First-principles data

Calculations on the (010) surface of Ti3MoCo2Si3 in Amm2 (5.4 Å film) with optPBE-vdW yield a net magnetic moment of 0.13 μB/atom.